Calculated properties

PBE gives Al at the Si position (site 1 of 3) in SnSi₃Ge₄ (space group #160) (substituted fraction x = 1/12) a ΔE_sub of -0.10 eV.
optB86b-vdW predicts that a two-dimensional crystal of InS (indium monosulfide) (space group #194) (3-layer stack) has an ionization potential of 6.13 eV.